Simulation summary

r2SCAN predicts that an isolated Co impurity in intermetallic YFe₂Al₁₀ (Cmcm) (remark: it replaces Fe; with a chemical potential of -1.04 eV for the replaced atom) has an enthalpy of dissolution of the solute from its elemental form of -1.63 eV.
r2SCAN predicts that an isolated Fe impurity in C11b WSi₂ (remark: it replaces W; with a chemical potential of -0.94 eV for the replaced atom) has an enthalpy of dissolution of the solute from its elemental form of 0.35 eV.